First-principles data

We ran MACE-MPA-0 (machine-learned potential) on BaSrSn₂S₆ (P6̄m2, No. 187) and found that its lowest optical phonon at the zone centre (negative if imaginary) is -94.42 cm⁻¹.